DFT results

Formula & Space group & Case & Theory & Remark & Result \\
\hline
SiHCl3 adsorbed on Si-CH3-terminated a-SiO2 (4.1 Si-CH3 nm⁻²) & - & non-dissociative adsorption, θ = 0.69 nm⁻² & HSE06-D3//r²SCAN+rVV10 & not checked against measurements; one small patch, and a learned potential made the glass & binding energy to the surface (negative if bound) -0.63 eV \\
the gas-phase protolysis RuOF4 + N2H4 → RuO(NH2NH)F3 + HF & - & - & transition-state theory with Eckart tunneling on ωB97M-V//ωB97X-D3(BJ) & this method missed its lab check on rates; in ωB97M-V at 300 °C it's limited by collisions, so only an upper bound; overstated, as the saddle lies below the reactants & base-10 logarithm of the high-pressure-limit probability of reaction per collision at 100 °C 0.0; base-10 logarithm of the high-pressure-limit probability of reaction per collision at 200 °C 0.0; base-10 logarithm of the high-pressure-limit probability of reaction per collision at 300 °C -0.1; base-10 logarithm of the high-pressure-limit probability of reaction per collision at 400 °C -0.3 \\
Cu-doped Σ7 (321)[-111] symmetric tilt grain boundary in fcc Ir & - & Γ = 1/0.83 atoms/nm² & r²SCAN & this method missed its lab check & E_seg,min (from a bulk Ir substitutional site, negative if bound) -0.16 eV \\
monoclinic HfO2 & P21/c, no. 14 & Os_Hf, spin-polarized, total moment 2 μB at charge state +2 and 3 μB at charge state +1 & r²SCAN & a lower electronic state was found; such energies were too low in their lab check & photon energy of vertical emission on electron capture at charge +2, if radiative 2.20 eV \\
an isolated pair of neutral As and Pb atoms & - & lowest electronic state found, head-on collision, by centre-of-mass energy & scalar-relativistic LDA & not checked against measurements & distance of closest approach r0 at E = 300 eV 0.941 angstrom; distance of closest approach r0 at E = 1000 eV 0.698 angstrom; distance of closest approach r0 at E = 3000 eV 0.511 angstrom \\
(111)-oriented silicon with H termination (1 H per surface Si) & - & reaction Si-H* + GaMe3 → Si-GaMe2* + CH4 (ligand exchange on a hydrogen-ended surface), in-plane supercell area of 1.15 nm² & transition-state theory on rev-vdW-DF2//r²SCAN+rVV10 & not checked against measurements & common logarithm of the reaction rate in s⁻¹ per open site under 1 Torr of reactant gas at 100 °C -9.9; common logarithm of the reaction rate in s⁻¹ per open site under 1 Torr of reactant gas at 200 °C -7.8; common logarithm of the reaction rate in s⁻¹ per open site under 1 Torr of reactant gas at 300 °C -6.3; common logarithm of the reaction rate in s⁻¹ per open site under 1 Torr of reactant gas at 400 °C -5.3; base-10 logarithm of the forward reaction rate constant (s⁻¹) from the adsorbed complex at 100 °C -3.1; base-10 logarithm of the forward reaction rate constant (s⁻¹) from the adsorbed complex at 200 °C 0.0 \\
AlMe2Cl adsorbed on GaN(0001), with OH on three in four of the top Ga atoms and H2O on the rest & - & non-dissociative adsorption, θ = 0.95 nm⁻² & RPA@PBEsol//r²SCAN+rVV10 & not checked against measurements; the slab has an unscreened polarization field; counts from the monomer, though the vapour can be largely dimers; the surface is metastable, as it has a lower form & binding energy to the surface (negative if bound) -1.43 eV \\
an extra Sb atom in hydrogenated amorphous silicon nitride (SiN:H) with 20% H & - & charge +3, Fermi level at mid-gap, mean over cells' lowest sites & r²SCAN+rVV10 on r²SCAN geometries & not checked against measurements; the glass is a bond-switching model; the guest binds to a flaw of the glass in some cells & formation energy with μ_Sb = E(bulk Sb) 5.42 eV; solution energy relative to a free Sb atom 2.63 eV \\
free pair of neutral oxygen and niobium atoms & - & lowest-energy electronic solution found & scalar-relativistic r²SCAN & - & energy of the second-lowest electron configuration found relative to the lowest at r = 0.15 Å 0.64 eV; energy of the second-lowest electron configuration found relative to the lowest at r = 0.3 Å 0.48 eV; energy of the second-lowest electron configuration found relative to the lowest at r = 0.35 Å 0.38 eV; energy of the second-lowest electron configuration found relative to the lowest at r = 0.4 Å 0.64 eV; energy of the second-lowest electron configuration found relative to the lowest at r = 0.45 Å 0.84 eV; energy of the second-lowest electron configuration found relative to the lowest at r = 0.5 Å 0.82 eV \\
a-InGaZnO4 obtained at a quenching rate of 270 K ps⁻¹ & - & O atom (bonded to 2 Ga and 1 Zn; 3.85 Å from the defect) at an O vacancy (charge +2; the missing O was bonded to 1 Ga and 2 Zn; nearest metals Ga at 2.0 Å, Ga at 3.0 Å, Zn at 3.0 Å, Zn at 3.0 Å and Ga at 3.1 Å) & HSE06 on r²SCAN geometries & such values missed their lab check; a learned potential made the glass; includes a lasting rearrangement of the glass & ¹⁷O C_Q 5.72 MHz \\
all-amorphous ZrO2-on-SiO2 stack & - & mean line of the regular Zr atoms inside the amorphous ZrO2 in a stack & r²SCAN ΔSCF on HSE06 geometries & one small model of the interface & Zr 3d binding energy relative to gas-phase ZrF4 (solid referenced to the valence band maximum of amorphous ZrO2, gas to the vacuum level) -11.14 eV \\
cubic NiAl & Pm-3m, no. 221 & surface step with line direction [001] on the (110) plane, not reconstructed, height of one monolayer & LDA on rescaled PBEsol geometries & not checked against measurements; fitted to a few narrow terraces & step interaction parameter A (E_int/L = A/w² for step length L and terrace width w) 716 meV Å \\
orthorhombic IrSi & Pnma, no. 62 & jump of one matrix silicon atom into an adjacent vacant silicon site, d = 3.27 Å, Δ(x, y, z) = (0, -1, 0) in fractional coordinates & RPBE + a wind-force scattering model & the same calculation in r2SCAN missed its lab check; the crystal distorts easily, so it may depend on the cell; may depend on the cell's size; its sign is often wrong in transition metals; the jump passes through an intermediate minimum & electron-wind coefficient K = Z*_wind ρ for current along the jump (negative for a push along the electron flow) 474 micro-ohm cm \\
C2H4 on Mo(110) with one threefold-hollow O per two surface Mo atoms in a (2×1) arrangement & - & non-dissociative adsorption, θ = 0.89 nm⁻² & r²SCAN+rVV10 & a bond of the surface opens & shortest C_ads–Mo_surf bond distance 2.20 angstrom; largest Δd(C-C) on adsorption 0.171 angstrom; largest adsorption-induced change in C-H bond length 0.025 angstrom \\
the aqueous reaction H2O + GeH(SiH3)3 → GeH(OH)(SiH3)2 + SiH4 & - & undissociated molecules at 1 mol/L in pure water, no explicit solvent & PBE0-D3(BJ)/SMD//B3LYP-D4 & checked against only a few measurements & Gibbs free energy of reaction at 25 °C 21.6 kJ mol⁻¹ \\
bare Ru(0001) & - & reaction MoO2Cl2 → MoOCl2* + O* at a full inhibitor layer of butanethiol (bound by BuSH → C4H9S* + ½ H2; 5.7 per nm²), less one molecule per cell,, 1.57 nm² cell & r²SCAN+rVV10 & the inhibitors move aside, over an unknown barrier & d(Mo–O) of the reacting pair at the TS 2.05 angstrom; d(O–Ru) of the reacting pair at the TS 2.13 angstrom \\